First-principles data

Within r2SCAN, rutile titanium(IV) oxide in P4$_{2}$/mnm, #136 is found to have a ρ$_{calc}$ of 4.230 g cm⁻³, an average nearest-neighbour interatomic distance of 1.952 Å, a cell length a of 4.602 Å, a lattice parameter c of 2.961 Å and an average distance from the Ti site to its 6 nearest neighbors of 1.962 Å. Experimentally, it has a density of 4.25 g/cm³ (rutile, synthetic) and a = 4.584, c = 2.953 Å (rutile).

triclinic HgPb$_{3}$S$_{4}$ in P1, #1 was studied in r2SCAN, where its ρ$_{calc}$ equals 7.460 g cm⁻³, its average nearest-neighbour interatomic distance equals 2.660 Å, its cell length a equals 7.345 Å, its lattice parameter b equals 8.194 Å, its lattice parameter c equals 8.428 Å and its first-shell ⟨d⟩ at the S site equals 2.950 Å.